First-principles data

With HSE, we obtain for In_Zn in Zr₅Zn (space group P4/mmm, no. 123) (doped with 11.1% indium) an average DOS within approximately ±0.4 eV of the Fermi level of 0.932 states/eV per atom.